Computed values

crystal & case & theory & remark & result \\
\hline
an O vacancy holding one H in amorphous In-Si oxide (In:Si = 14:1) & mean over sites & HISS & a learned potential made the glass; not checked against measurements; only 6 of 12 sites gave a value & ΔE$_r$ per H, empty vacancy (charge 0) + H$_2$(g) → filled vacancy (charge +1), Fermi level at the conduction-band minimum, negative = exothermic -0.41 eV \\
an O vacancy holding one H in amorphous In-Ti oxide (In:Ti = 5:1) & mean over sites & HISS & a learned potential made the glass; not checked against measurements & ΔE$_r$ per H, empty vacancy (charge 0) + H$_2$(g) → filled vacancy (charge +1), Fermi level at the conduction-band minimum, negative = exothermic -0.32 eV; ΔE$_r$ per H, empty vacancy (charge +2) + H$_2$(g) → filled vacancy (charge +1), Fermi level at the conduction-band minimum, negative = exothermic -0.77 eV \\